DFT results

* CF4 (C2/c), at 4 GPa: vdW-DF2 lowest optical-branch frequency at the BZ center (negative for an imaginary mode) 76.46 cm⁻¹
* Al2PAs (R3m): PET-OMAD-S (machine-learned potential) lowest optical-branch frequency at the BZ center (negative for an imaginary mode) 80.12 cm⁻¹
* Mo4Ag3O12 (Im-3): SevenNet-0 (machine-learned potential) lowest optical-branch frequency at the BZ center (negative for an imaginary mode) -368.8 cm⁻¹
* ordered Hf0.5Zr0.5B (P4/mmm): PET-MAD-S 1.6 (machine-learned potential) lowest optical-branch frequency at the BZ center (negative for an imaginary mode) 146.5 cm⁻¹